Computed values

crystal	case	theory	remark	result
fluorinated monoclinic HfO2(-111) with a surface F density of 18.3 × 10¹⁴ cm⁻²	surface F atom (bonded to 2 Hf; 1.4 Å below the adsorbate-free surface's top heavy atom) beside intact adsorbed Sn(NMe2)4, coverage 0.76 per nm²	r2SCAN+rVV10	the surface is metastable, as it has a lower form; a bond of the surface opens	shortest bond length F-Hf 2.04 Å; longest bond length F-Hf 2.15 Å
CH3C(CH)N* → CH3CN* + CH* on the Ni/Si-terminated NiSi(010) surface (b < a < c)	-	RPBE//rev-vdW-DF2	not checked against measurements	reaction energy (each species adsorbed separately) -0.05 eV